| Formula | Method | Remark | Result | observed |
|---|---|---|---|---|
| LuZr gate on ZrO2 | r2SCAN | a learned potential made the glass; this method failed a lab check: effective work function on HfO₂ | eWF 3.636 eV | - |
| 2D heterostructure MoSe2/HfS2 | r²SCAN+rVV10 | - | interlayer adhesion energy 15.50 meV Å⁻²; d_interlayer 3.449 Å; interface dipole Δ -0.05 eV | - |
| Cmc21 HfGeTe4(010) on Ibam SiSe2(110) | r²SCAN+rVV10 | - | ideal work of separation (W_sep) 0.16 J/m2; shortest interfacial contact distance 3.49 Å; interface dipole Δ 0.18 eV | - |
| I4/mmm WSi2(101) on I-42d CuAlSe2(101) | r²SCAN+rVV10 | this method failed a lab check: work of separation | ideal work of separation (W_sep) 1.25 J/m2 | - |
| P63/mmc V2AlC(0001) on Fd-3m YNi2(111) | r²SCAN+rVV10 | - | ideal work of separation (W_sep) 3.52 J/m2; shortest interfacial contact distance 2.56 Å; Φ(V2AlC) − Φ(YNi2) 1.17 eV | - |
| B-type pentoxide-type Ta2O5(100)–Ta(110) interface | r²SCAN+rVV10 with HSE06 band edges | - | Schottky barrier Φ_n 1.09 eV | Ta on Ta2O5: Schottky barrier for electrons = 1.1 eV (film, 298 K, gas-anodized oxide, Schottky emission) |
| film of tetragonal CuGaSe2(110) on tetragonal Ga2AsP(100) [zincblende (110)] | r²SCAN+rVV10 with HSE06 band edges | not checked against measurements | E_v(CuGaSe2) - E_v(Ga2AsP) -0.16 eV; E_c(CuGaSe2) - E_c(Ga2AsP) -0.55 eV | - |
| orthorhombic MoP2(010)/tetragonal W5Si3(100) | r²SCAN+rVV10 | - | ideal work of separation (W_sep) 2.11 J/m2; shortest interfacial contact distance 2.36 Å; Φ(MoP2) − Φ(W5Si3) 0.55 eV | - |
| antifluorite-type Li2O(111)–Pd(111) interface | r²SCAN+rVV10 | this method failed a lab check: a work of adhesion's change between two substrates | separation work 0.83 J/m2; interfacial work of adhesion (bounded above by 2γ of the metal) 0.83 J/m2; wetting angle θ 124 ° | - |
| BaSi6/GaN(0001) interface | r2SCAN | - | interfacial energy γ 0.29 J/m2 | - |
| wurtzite-type ZnO(10−10)–Sn(100) interface | r²SCAN+rVV10 with HSE06 band edges | - | Schottky barrier Φ_n -0.21 eV | - |
| Ni2B on InP(110) | r²SCAN with HSE06 band edges | this method failed its lab check | Schottky barrier Φ_n 0.25 eV; Schottky barrier Φ_p 1.09 eV | - |